First-principles data

- In3B2As2Sb3 (Cm, monoclinic): PET-OMAD-S (machine-learned potential) B0 61 GPa
- In2SiO5 (Pnma, orthorhombic): MACE-MPA-0 (machine-learned potential) B0 115 GPa
- LaMn2SiGeC (P4mm, tetragonal): PET-OMat-S (machine-learned potential) B0 143 GPa
- Ba6SnO8 (Fm-3m): rigid-ion Morse (force field) B0 58 GPa